First-principles data

antipolar orthorhombic ZrO2 (space group Pbca) in which lanthanum substitutes for 6.25% of the cations and chlorine for 3.12% of the anions, relaxed lattice parameters and positions (zero stress), one Zr30La2O62Cl2 SQS, no configurational averaging by HSE06 on r²SCAN+rVV10 geometries (remark: not checked against measurements) → energy of the highest filled state with respect to the polar Pca2_1 phase's, with the anions as the alignment reference 0.04 eV, conduction band minimum relative to that of the polar Pca21 phase (aligned at the anions) -0.13 eV
hydroxylated bixbyite Y2O3 (111) surface, bridging OH density 3.1 nm⁻², following replacement of 1.0 OH nm⁻² by Br, 1.94 nm² surface cell by r²SCAN+rVV10 → mean net atomic charge (Bader) before modification, surface Y that gains 1 added Br neighbours 2.23 e, average Bader charge on surface Y atoms with 1 added Br, after surface modification 2.21 e, mean Y–O back-bond length before modification, for back bonds that stay intact, surface Y bonded to 1 of the added Br 2.276 Å, average length of the unbroken Y–O back bonds after surface modification, for surface Y atoms with 1 added Br attached 2.264 Å
surface step Ir(acac)3* → Ir(CH3C(O)CC(CH3)O)(acac)2* + H* on a slab of Ir(111) carrying 3.1 preadsorbed C2H5 per nm², 1.61 nm² cell, acac: acetylacetonate by rev-vdW-DF2 (remark: this method missed its lab check on clean surfaces' barriers; the barrier may be too high, as the path starts above the reactants' lowest state; any barrier to entering the layer is left out) → transition-state energy referenced to the vapour-phase reactant -0.61 eV
tetragonal rutile tin dioxide, vanadium substituting for tin, charge 0, spin 1/2, about D2h symmetry, nucleus: O with 3 Sn at 2.05 to 2.06 Å, 3.63 Å from the atom with the most spin, mean of 4 alike by r²SCAN on HSE06 geometries (remark: in a test radical the isotropic part was over 25% off the all-electron value) → Fermi contact hyperfine coupling a_iso of ¹⁷O -0.80 MHz, uniaxial hyperfine constant b of the oxygen-17 nucleus (A∥ = a + 2b) -0.17 MHz